DFT results

crystal & space group & functional & energy of formation [eV/atom] \\
\hline
orthorhombic Ag$_3$F$_6$Rb & Cmmm, No. 65 & DFT-LDA & -1.61 \\